According to r²SCAN, the Ti-Ru compound Ti5Ru (space group Cmmm) (+1% uniaxial deformation along [100]) has a unit-cell parameter a of 4.569 angstrom, a lattice parameter b of 13.90 angstrom, a unit-cell parameter c of 3.084 angstrom, a ρ of 5.769 g/cm³, a mean nearest-neighbour distance of 2.663 angstrom and a minimum distance from Ru to its nearest neighbors of 2.543 angstrom.
According to GGA-PBEsol, HfTiN (hafnium titanium nitride) (space group P4/nmm) has an average volume per atom of 13.4 Å³ per atom.